Computed values

trigonal ZrNb3Ga2C2 (P3m1); r²SCAN; electronic density of states at the Fermi level N(E_F): 0.38 per eV per atom
orthorhombic Ti3MoRh (Cmcm); r²SCAN; electronic density of states at the Fermi level N(E_F): 0.72 per eV per atom
Y4PtIn12 (Im-3m); r²SCAN; electronic density of states at the Fermi level N(E_F): 0.22 per eV per atom
Ba3Ag2N (C2/c); r²SCAN; electronic density of states at the Fermi level N(E_F): 0.45 per eV per atom
rhombohedral Ba2Ni2Ir (R-3m); r2SCAN+rVV10; electronic density of states at the Fermi level N(E_F): 0.53 per eV per atom
orthorhombic NH4InI3 (Pmm2); r2SCAN+rVV10; electronic density of states at the Fermi level N(E_F): 0.11 per eV per atom
hexagonal LaFe2Al9 (P6/mmm); r²SCAN; electronic density of states at the Fermi level N(E_F): 0.32 per eV per atom
tetragonal Ca3LaSn12 (P4/mmm); r²SCAN; electronic density of states at the Fermi level N(E_F): 0.39 per eV per atom
La2Pd6Ge3 (P-62m); r²SCAN; electronic density of states at the Fermi level N(E_F): 0.61 per eV per atom
trigonal Ag2ScZr2S6 (P-31m); r²SCAN; electronic density of states at the Fermi level N(E_F): 0.35 per eV per atom
tetragonal CeRhGe3 (I4mm); r²SCAN; electronic density of states at the Fermi level N(E_F): 0.33 per eV per atom
tetragonal ScFePH (P4/nmm); r²SCAN; electronic density of states at the Fermi level N(E_F): 0.17 per eV per atom